Crystal & Space group & measured & Functional & Enthalpy of formation [eV atom⁻¹] \\
\hline
NaN3 & C2/m & NaN3 (R-3m): formation enthalpy 22 kJ/mol, or 0.057 eV/atom (298 K) & r2SCAN+rVV10 & -0.17 \\
InCu2La2 & P4/mbm, No. 127 & - & PBE & -0.35 \\
Ni3Hf3Sb2As2 & I213, No. 199 & - & r2SCAN & -0.70 \\
TaSeBr & C2/m & - & r2SCAN & -0.95 \\
Bi2Th & I4/mmm, No. 139 & - & r2SCAN+rVV10 & -0.66 \\
MoVMgO4 & Imma, No. 74 & - & r2SCAN+U & -2.47 \\
NaFeCl4 & Cmc21 & - & r2SCAN+U+rVV10 & -1.32 \\
Cu2K2GeS4 & C222, No. 21 & - & r2SCAN+rVV10 & -0.75 \\
LiOsO4 & C2/m & - & r2SCAN+rVV10 & -1.34 \\
Ti2CaO5 & Cmcm, No. 63 & - & r2SCAN & -3.30 \\
Os2B3 & P63/mmc & - & PBE & -0.25 \\
Au2BaSe2 & C2/m, No. 12 & - & r2SCAN+rVV10 & -0.95 \\